Simulation summary

formula & space group & functional & remark & result \\
\hline
HoIn & Pm-3m & r²SCAN & - & E_p,mid/E_p,max of the three principal plasma energies 1; solar absorptance α_s (flat surface) 39 %; luminous transmittance in daylight (10 nm film) 18 %; plasmonic FOM (−Re ε/Im ε) at 633 nm 0.17; 633 nm reflectivity 61 %; ΔR between polarizations at 633 nm 0 points \\
FeCo2Si6 & P-3m1 & r²SCAN & - & E_p,mid/E_p,max of the three principal plasma energies 0.85; solar absorptance α_s (flat surface) 39 %; luminous transmittance in daylight (10 nm film) 60 %; plasmonic FOM (−Re ε/Im ε) at 555 nm 0.00; 555 nm reflectivity 27 %; ΔR between polarizations at 555 nm 1 points \\
Ti5N2 & C2/c & r²SCAN & - & E_p,mid/E_p,max of the three principal plasma energies 0.83; solar absorptance α_s (flat surface) 45 %; luminous transmittance in daylight (10 nm film) 24 %; plasmonic FOM (−Re ε/Im ε) at 633 nm 0.00; 633 nm reflectivity 49 %; ΔR between polarizations at 633 nm 3 points \\
Y3N2 & Pnma & r²SCAN & - & E_p,mid/E_p,max of the three principal plasma energies 0.60; solar absorptance α_s (flat surface) 59 %; luminous transmittance in daylight (10 nm film) 53 %; plasmonic FOM (−Re ε/Im ε) at 532 nm 0.00; 532 nm reflectivity 31 %; ΔR between polarizations at 532 nm 14 points \\
CaPd3P & Aea2 & r²SCAN & - & E_p,mid/E_p,max of the three principal plasma energies 0.93; solar absorptance α_s (flat surface) 49 %; luminous transmittance in daylight (200 nm film) 0.00 %; plasmonic FOM (−Re ε/Im ε) at 555 nm 0.05; 555 nm reflectivity 46 %; ΔR between polarizations at 555 nm 8 points \\
GaHf3N2 & P6_3/mmc & r2SCAN+rVV10 & - & E_p,mid/E_p,max of the three principal plasma energies 1; solar absorptance α_s (flat surface) 40 %; luminous transmittance in daylight (10 nm film) 17 %; plasmonic FOM (−Re ε/Im ε) at 633 nm 0.10; 633 nm reflectivity 60 %; ΔR between polarizations at 633 nm 4 points \\
NiAs-type ScTe & - & r2SCAN+rVV10 & - & E_p,mid/E_p,max of the three principal plasma energies 0.71; solar absorptance α_s (flat surface) 58 %; luminous transmittance in daylight (10 nm film) 63 %; plasmonic FOM (−Re ε/Im ε) at 1064 nm 0.36; 1064 nm reflectivity 58 %; ΔR between polarizations at 1064 nm 1 points \\
Ho5Si3C & P6_3/mcm & r²SCAN & - & E_p,mid/E_p,max of the three principal plasma energies 0.41; solar absorptance α_s (flat surface) 52 %; luminous transmittance in daylight (10 nm film) 28 %; plasmonic FOM (−Re ε/Im ε) at 633 nm 0.00; 633 nm reflectivity 41 %; ΔR between polarizations at 633 nm 7 points \\
Sr3V2WO9 & P4/mmm & r²SCAN & - & E_p,mid/E_p,max of the three principal plasma energies 0.62; solar absorptance α_s (flat surface) 60 %; luminous transmittance in daylight (10 nm film) 77 %; plasmonic FOM (−Re ε/Im ε) at 633 nm 0.00; 633 nm reflectivity 14 %; mean interband contribution to Im ε between 800 and 2500 nm 7.3 \\
Na2BaCd4 & I4/mmm & r²SCAN & - & E_p,mid/E_p,max of the three principal plasma energies 0.88; solar absorptance α_s (flat surface) 33 %; luminous transmittance in daylight (10 nm film) 25 %; plasmonic FOM (−Re ε/Im ε) at 350 nm 2.13; 350 nm reflectivity 74 %; ΔR between polarizations at 350 nm 9 points \\
InSn4Sb5 & R3m & r2SCAN+rVV10 & - & E_p,mid/E_p,max of the three principal plasma energies 0.91; solar absorptance α_s (flat surface) 16 %; luminous transmittance in daylight (10 nm film) 14 %; plasmonic FOM (−Re ε/Im ε) at 633 nm 1.44; 633 nm reflectivity 84 %; ΔR between polarizations at 633 nm 1 points \\
Hg2Tl3 & I-43d & r²SCAN & - & E_p,mid/E_p,max of the three principal plasma energies 1; solar absorptance α_s (flat surface) 26 %; luminous transmittance in daylight (10 nm film) 32 %; plasmonic FOM (−Re ε/Im ε) at 633 nm 1.14; 633 nm reflectivity 74 %; ΔR between polarizations at 633 nm 0 points \\
Th2Te5 & Cmcm & r2SCAN+D4 & - & E_p,mid/E_p,max of the three principal plasma energies 0.99; solar absorptance α_s (flat surface) 58 % \\
Cu64O & Amm2 & r²SCAN & - & E_p,mid/E_p,max of the three principal plasma energies 0.99; solar absorptance α_s (flat surface) 21 %; luminous transmittance in daylight (10 nm film) 37 %; plasmonic FOM (−Re ε/Im ε) at 633 nm 1.10; 633 nm reflectivity 70 %; ΔR between polarizations at 633 nm 0 points \\
Sc4As3Te & Cmmm & r2SCAN+rVV10 & - & E_p,mid/E_p,max of the three principal plasma energies 0.95; solar absorptance α_s (flat surface) 61 %; luminous transmittance in daylight (10 nm film) 38 %; plasmonic FOM (−Re ε/Im ε) at 1064 nm 0.00; 1064 nm reflectivity 33 %; ΔR between polarizations at 1064 nm 3 points \\
TiGaAl2 & I4/mmm & r²SCAN & - & E_p,mid/E_p,max of the three principal plasma energies 1; solar absorptance α_s (flat surface) 48 %; luminous transmittance in daylight (10 nm film) 15 %; plasmonic FOM (−Re ε/Im ε) at 633 nm 0.00; 633 nm reflectivity 50 %; ΔR between polarizations at 633 nm 9 points \\
MgSc4Te4Se & R3m & r2SCAN+rVV10 & - & E_p,mid/E_p,max of the three principal plasma energies 1; solar absorptance α_s (flat surface) 59 %; luminous transmittance in daylight (10 nm film) 64 %; plasmonic FOM (−Re ε/Im ε) at 633 nm 0.00; 633 nm reflectivity 20 %; ΔR between polarizations at 633 nm 5 points \\
Np2Cr2C3 & C2/m & r²SCAN & only rough, in a semimetal & E_p,mid/E_p,max of the three principal plasma energies 0.99 \\
TaSe3 & P21/m & r²SCAN & - & E_p,mid/E_p,max of the three principal plasma energies 0.34; solar absorptance α_s (flat surface) 60 %; luminous transmittance in daylight (10 nm film) 44 %; plasmonic FOM (−Re ε/Im ε) at 633 nm 0.07; 633 nm reflectivity 45 %; ΔR between polarizations at 633 nm 48 points \\
UNi2Si2 & I4/mmm & r²SCAN & - & E_p,mid/E_p,max of the three principal plasma energies 1; solar absorptance α_s (flat surface) 46 %; luminous transmittance in daylight (10 nm film) 32 %; plasmonic FOM (−Re ε/Im ε) at 633 nm 0.09; 633 nm reflectivity 52 %; ΔR between polarizations at 633 nm 4 points \\
K2In2BiSb & C2/m & r2SCAN+rVV10 & only rough, in a semimetal & E_p,mid/E_p,max of the three principal plasma energies 0.60 \\
Nb2ON2F & C2/m & r²SCAN & - & E_p,mid/E_p,max of the three principal plasma energies 0.23; solar absorptance α_s (flat surface) 70 %; luminous transmittance in daylight (10 nm film) 77 %; plasmonic FOM (−Re ε/Im ε) at 633 nm 0.00; 633 nm reflectivity 24 %; ΔR between polarizations at 633 nm 14 points \\
LiTiO2 & I4_1/amd & r²SCAN & - & E_p,mid/E_p,max of the three principal plasma energies 0.90; solar absorptance α_s (flat surface) 44 %; luminous transmittance in daylight (200 nm film) 1 %; plasmonic FOM (−Re ε/Im ε) at 555 nm 0.59; 555 nm reflectivity 59 % \\
CuGaAl & F-43m & r²SCAN & - & E_p,mid/E_p,max of the three principal plasma energies 1; solar absorptance α_s (flat surface) 28 %; luminous transmittance in daylight (10 nm film) 32 %; plasmonic FOM (−Re ε/Im ε) at 633 nm 0.03; 633 nm reflectivity 41 %; ΔR between polarizations at 633 nm 0 points \\
MgGe & P4/mmm & r²SCAN & - & E_p,mid/E_p,max of the three principal plasma energies 1; solar absorptance α_s (flat surface) 17 %; luminous transmittance in daylight (10 nm film) 57 %; plasmonic FOM (−Re ε/Im ε) at 633 nm 8.12; 633 nm reflectivity 69 %; ΔR between polarizations at 633 nm 84 points \\
Mg3Zr9C2N10 & P31m & r²SCAN & - & E_p,mid/E_p,max of the three principal plasma energies 1; solar absorptance α_s (flat surface) 62 %; luminous transmittance in daylight (200 nm film) 1 %; plasmonic FOM (−Re ε/Im ε) at 555 nm 0.00; 555 nm reflectivity 25 %; ΔR between polarizations at 555 nm 5 points \\
LaTeS & P4/nmm & r²SCAN & - & E_p,mid/E_p,max of the three principal plasma energies 1; solar absorptance α_s (flat surface) 49 %; luminous transmittance in daylight (10 nm film) 75 %; plasmonic FOM (−Re ε/Im ε) at 633 nm 0.00; 633 nm reflectivity 49 %; ΔR between polarizations at 633 nm 33 points \\
YGeI & P-3m1 & r²SCAN & - & E_p,mid/E_p,max of the three principal plasma energies 1; solar absorptance α_s (flat surface) 53 %; luminous transmittance in daylight (200 nm film) 0.00 %; plasmonic FOM (−Re ε/Im ε) at 555 nm 0.00; 555 nm reflectivity 37 %; ΔR between polarizations at 555 nm 5 points \\
Ti2N2F & I4/mmm & r²SCAN & - & E_p,mid/E_p,max of the three principal plasma energies 1; solar absorptance α_s (flat surface) 63 %; luminous transmittance in daylight (200 nm film) 3 %; plasmonic FOM (−Re ε/Im ε) at 555 nm 0.00; 555 nm reflectivity 17 %; ΔR between polarizations at 555 nm 10 points \\
Li3Sc2Al15 & R-3m & r²SCAN & - & E_p,mid/E_p,max of the three principal plasma energies 1; solar absorptance α_s (flat surface) 28 %; luminous transmittance in daylight (10 nm film) 11 %; plasmonic FOM (−Re ε/Im ε) at 532 nm 0.58; 532 nm reflectivity 72 %; ΔR between polarizations at 532 nm 1 points \\
Li4YMg12Al12 & I-43m & r²SCAN & - & E_p,mid/E_p,max of the three principal plasma energies 1; solar absorptance α_s (flat surface) 28 %; luminous transmittance in daylight (10 nm film) 12 %; plasmonic FOM (−Re ε/Im ε) at 250 nm 2.99; 250 nm reflectivity 80 %; ΔR between polarizations at 250 nm 0 points \\
Li2AuSn2 & I41/amd & r²SCAN & - & E_p,mid/E_p,max of the three principal plasma energies 1; solar absorptance α_s (flat surface) 24 %; luminous transmittance in daylight (10 nm film) 23 %; plasmonic FOM (−Re ε/Im ε) at 633 nm 0.74; 633 nm reflectivity 68 %; ΔR between polarizations at 633 nm 0 points \\